DFT results

Formula, System, Functional, d(Cl–Ge) at the TS (bond formed) [Å], d(Si–Ge) at the TS (bond formed) [Å], TS bond length of the Si–Cl bond that is cleaved [Å], Minimum possible magnitude of the imaginary frequency at the saddle point [cm^-1]
Ge(001)-(2×1) with no spectator adsorbates around the reaction site, "reaction SiCl3* → SiCl2* + Cl* (decomposition of an adsorbed fragment; the group's Cl moves to a surface Ge atom that is bonded to its site, and its Si atom bonds to a surface Ge atom that is bonded to its site) at neighbouring atoms of two dimers in one row (Ge-SiCl3 and Ge-Cl), 2.56 nm² cell", r2SCAN+rVV10, 2.36, 2.59, 2.51, 101